First-principles data

Calculations on a (100) slab of Zr₄NbTe₄ (I4/m) (top layer Te, then Zr) with r²SCAN yield a Δz of surface Te (positive away from the slab center) of 0.04 angstrom. With HSE06, we obtain for a (101̄0) slab of ordered LiTa₀.₁₂₅Nb₀.₈₇₅O₃ (R3) (top layer 4 O, then Li₄Nb₄O₄, from the bulk band edges) an EA of 3.42 eV. With r2SCAN with HSE06 band edges, we obtain for a native O interstitial in CaBi₂O₄ (C2/c) a trap level E_t − E_v (2+/0) of 1.32 eV, a trap depth E_c − E_t (2+/0) of 2.35 eV, a trap level E_t − E_v (1−/2−) of 1.84 eV and a trap depth E_c − E_t (1−/2−) of 1.83 eV. Calculations on a vacant Sn site in Sr₆SnO₈ (Fm3̄m) with r2SCAN with HSE06 band edges yield a spectral width of the emission at room temperature (e⁻ capture, initial q = -1) of 0.46 eV. With r2SCAN+rVV10, we obtain for the (010) surface of Pd2Se3 (Cmcm) (ending in 2 Se over Se) a Δz of surface Se (positive away from the slab center) of 0.01 angstrom. Calculations on Sr incorporated on the Rb sublattice in hexagonal rubidium antimonide (P6₃/mmc) (2b site (0, 0, 0.25), under growth conditions most favorable to the defect) with r2SCAN+rVV10 with HSE06 band edges yield an E_form at the VBM (q = +1) of -0.37 eV and an E_form at the VBM (q = 0) of 0.26 eV. With HSE06, we obtain for Li on Zn's site in BaZn(BO3)F (P-6) (remark: further charges may be stable) a trap level E_t − E_v (0/1−) of 0.81 eV and a trap depth E_c − E_t (0/1−) of 4.67 eV. With HSE06, we obtain for C20H28N8Na2NiO6 (P-1) a theoretical monolayer energy gap of 4.40 eV. Calculations on a (011) slab of triclinic bismuth niobate (top layer O, then O, O and Nb, from the bulk band edges) with r²SCAN yield an IP of 7.90 eV. With HSE06, we obtain for a (101̄2) slab of SrCd₂Sb₂ (P3̄m1) (top layer Sb, then Cd, from the bulk band edges) an EA of 3.76 eV. Calculations on I incorporated on the Te sublattice in Au₃NbTe₄ (P4̄3m) with r2SCAN+rVV10 with HSE06 band edges yield a trap level E_t − E_v (1+/0) of 0.89 eV, a trap depth E_c − E_t (1+/0) of 0.68 eV, a trap level E_t − E_v (0/1−) of 1.13 eV and a trap depth E_c − E_t (0/1−) of 0.44 eV. Calculations on S migration by the vacancy mechanism in AlAs (zinc-blende, on As's site, paired with a vacancy of As, charge +2) with RPA+ on HSE06's orbitals (remark: The guest and the vacancy have formal charges of one sign, so they may repel, and be kept together only by the definition; this method missed its lab check) yield a migration energy for three-dimensional diffusion of 2.44 eV. Calculations on a statistically disordered mixed crystal of Hg₀.₇₄₅Mg₀.₂₅₅S (F4̄3m) with HSE06 yield a theoretical band-gap energy (incl. SOC) of 1.14 eV and a theoretical bowing constant of the band gap of 1.29 eV. Calculations on a (100) slab of Ca₃GeO (Pnma) (top layer Ca, then CaGeO, from the bulk band edges) with HSE06 (remark: The ionisation energy lies outside the usual range, so it may be wrong) yield an EA of 1.15 eV. Calculations on Pm on Na's site in Na2BeSiO4 (P21/c) (site 4e at 0.0 0.21 0.11, in the growth that favours it most) with r2SCAN with HSE06 band edges (remark: further charges may be stable) yield a defect formation enthalpy with the Fermi energy at midgap of -0.26 eV. Calculations on a (111̄) slab of K₃DyAs₂S₈ (C2/c) (top layer half a plane of K, then K and S, from the bulk band edges) with r2SCAN+rVV10 (remark: 4f levels left out) yield an EA of 2.46 eV. Calculations on a native Ta interstitial in γ-tantalum oxynitride with HSE06 (remark: further charges may be stable) yield a trap level E_t − E_v (5+/3+) of 2.30 eV, a trap depth E_c − E_t (5+/3+) of 1.08 eV, a trap level E_t − E_v (3+/2+) of 3.03 eV, a trap depth E_c − E_t (3+/2+) of 0.34 eV, a trap level E_t − E_v (2+/1+) of 3.05 eV and a trap depth E_c − E_t (2+/1+) of 0.33 eV. Calculations on a (100) slab of magnesium amidoborane monoammoniate (Mg(NH₃)(H₅BN)₂) (P2₁/c) (top layer half a plane of H, then half a plane of H, N, half a plane of H and B) with r2SCAN+rVV10 yield a surface energy σ of 0.18 J m⁻². Calculations on Zr on Ho's site in Ho2Si4CN6 (P21/c) (site 4e at 0.16 0.09 0.42, in the growth that favours it most) with r2SCAN with HSE06 band edges (remark: further charges may be stable) yield an E_form at the VBM (q = +1) of -1.89 eV, an E_form at the VBM (q = 0) of 1.39 eV, an E_form at the VBM (q = -1) of 5.40 eV, an E_form at the VBM (q = -2) of 9.88 eV and an E_form at the VBM (q = -3) of 15.06 eV. Calculations on Ba on Hf's site next to a vacancy of O in monoclinic HfO2 (P21/c) with HSE06 (remark: the host may rearrange around Ba_Hf–v_O(+2); a lower state of Ba_Hf–v_O(+2) may be missing) yield a net spin moment at charge +2 of 0 μ_B. With r²SCAN, we obtain for the (101) surface of CeCo2Si2 (I4/mmm) (ending in Si over Co) an E_vac − E_F of 4.76 eV. Calculations on a vacancy of O next to a vacancy of O in wurtzite BeO (P63mc) with HSE06 yield a pairing energy (Va_O¹⁺ + Va_O¹⁺ → (Va_O–Va_O)²⁺, positive = bound) of 0.15 eV, a pairing energy (Va_O⁰ + Va_O¹⁺ → (Va_O–Va_O)¹⁺, positive = bound) of 0.23 eV, a pairing energy (Va_O⁰ + Va_O⁰ → (Va_O–Va_O)⁰, positive = bound) of 0.16 eV, a pairing energy (Va_O¹⁻ + Va_O⁰ → (Va_O–Va_O)¹⁻, positive = bound) of 0.92 eV and a pairing energy (Va_O²⁻ + Va_O⁰ → (Va_O–Va_O)²⁻, positive = bound) of 1.22 eV. With r2SCAN with HSE06 band edges, we obtain for a vacant Rb site in RbLiHfS₃ (Cmcm) (in the growth regime where the defect forms most readily) (remark: further charges may be stable) a defect formation enthalpy with the Fermi energy at midgap of 0.55 eV. With r²SCAN, we obtain for dilute-limit Ni incorporation in titanium monoboride (TiB) (Pnma) (remark: it replaces B) a solution energy E_sol at solute saturation of 1.61 eV and a relaxation volume ΔV_rel of 7.6 Å³ per solute atom.